DFT results

- Si5GeN8 in Pm: SCAN (remark: doubtful: it includes the strain energy of another functional's geometry) ΔH_mix relative to Ge3N4 (P63/m) and Si3N4 (P63/m) 10.79 meV per atom